Computed values

Formula  Symmetry  experiment  Method  Remark  Result
MnInF3  P-1  -  r2SCAN+U+rVV10  -  elastic stiffness C24 -14.8 GPa; elastic stiffness C25 2.1 GPa; elastic stiffness C26 1.4 GPa; elastic stiffness C34 -5.5 GPa; elastic stiffness C35 -1.1 GPa; elastic stiffness C36 -0.1 GPa
As2BaZn2  Fddd  -  r2SCAN+rVV10  -  minimum zinc–arsenic bond distance d_min 2.50 Å; minimum barium–arsenic bond distance d_min 3.30 Å
Cu4LaY  Immm  -  r2SCAN  -  imaginary dielectric function ε2 (interband only) at 0.5 eV 94; imaginary dielectric function ε2 (interband only) at 0.75 eV 76; imaginary dielectric function ε2 (interband only) at 1 eV 46; imaginary dielectric function ε2 (interband only) at 1.25 eV 30; imaginary dielectric function ε2 (interband only) at 1.5 eV 19; imaginary dielectric function ε2 (interband only) at 2 eV 7.2
La3O12Sc4Y  Pm  -  r2SCAN  -  elastic stiffness C46 -3.5 GPa
Ho2Fe3Si5  P4/mnc  -  r2SCAN  4f moments left out  volume dependence of the magnetic moment, ∂ln m/∂ln V 8.18; inverse volume compressibility 137 GPa
B2KO6SrY  P21/m  -  r2SCAN  -  minimum boron–oxygen bond distance d_min 1.37 Å; minimum yttrium–oxygen bond distance d_min 2.20 Å; minimum strontium–oxygen bond distance d_min 2.67 Å; minimum potassium–oxygen bond distance d_min 2.83 Å
Ag5CaZn2  Immm  -  r2SCAN  -  average volume of calcium atoms by Bader partitioning 15.2 Å3; average volume of silver atoms by Bader partitioning 21.1 Å3; average volume of zinc atoms by Bader partitioning 16.6 Å3
Ba2MgAl2As4  C2/m  -  r2SCAN+rVV10 shifted to the HSE06 gap  -  index of refraction for b-polarized light (589 nm) 3.43; refractive index at 589 nm for light polarized at 3° to a 3.73; principal refractive index at 589 nm (axis nearly normal to the ab plane) 4.12
NbNiPTa  P21/m  -  r2SCAN  metallic, and in good metals electrons carry most of the heat  bulk-to-shear modulus ratio 1.90; longitudinal speed of sound 6.19 km s⁻¹; transverse elastic wave velocity vt 3.44 km s⁻¹; average sound velocity 3.83 km s⁻¹; Debye temp. 470 K; κph,min 1.2 W/(m K)
C10H12N2O2  P-1  -  r2SCAN+rVV10  -  bulk-to-shear modulus ratio 2.22; longitudinal speed of sound 3.92 km s⁻¹; transverse elastic wave velocity vt 2.08 km s⁻¹; average sound velocity 2.33 km s⁻¹; Debye temp. 339 K; κph,min 1.1 W/(m K)
Ba2MgSi3Zn4  P-4m2  -  r2SCAN  -  real part of the dielectric constant at a wavelength of 633 nm 6.4; imaginary part of the dielectric function at 633 nm 21
C4H10BaN8O6  P-1  -  r2SCAN+rVV10  -  minimum oxygen–hydrogen bond distance d_min 0.97 Å; minimum carbon–hydrogen bond distance d_min 1.08 Å; minimum carbon–oxygen bond distance d_min 1.25 Å; N–N nearest-neighbor distance 1.25 Å; minimum carbon–nitrogen bond distance d_min 1.30 Å; minimum barium–oxygen bond distance d_min 2.70 Å
K2NbF7 (dipotassium heptafluoroniobate)  P21/c  refractive index 1.44 (at 589 nm, middle principal value)  r2SCAN shifted to the HSE06 gap  -  long-wavelength refractive index 1.50; electronic part of the relative permittivity (εel) 2.25; n(589 nm) 1.51; long-wavelength Δn 0.007; birefringence (λ = 589 nm) 0.008; Abbe number (νd) 65
CsP2S7V  C2  -  r2SCAN  -  electron effective mass for density of states calculations 8.2 m0; conduction band effective density of states Nc at 300 K 5.9e+20 cm^-3; splitting between the lowest CB and the next like-spin CB 1.02 eV; mh* 7.8 m0; DOS effective mass m*_DOS (holes) 4.7 m0; hole effective density of states (Nv) at 300 K 2.6e+20 cm^-3
BaB2O4 (barium metaborate)  R3c  -  r2SCAN shifted to the HSE06 gap  -  photon energy at which the direct absorption coefficient reaches 1 μm⁻¹ 7.15 eV; computed energy difference ΔE (absorption onset minus band gap) 0.54 eV; photon energy at which the direct absorption coefficient reaches 10 μm⁻¹ 8.13 eV; direct contribution to the absorption coefficient at 589 nm 0.00 per μm; ideal solar cell efficiency for a 0.5 μm thick absorber with direct absorption only 0.0 %
Br3H2IU2  P3m1  -  r2SCAN+rVV10  -  effective mass of holes in the a–b plane 22 m0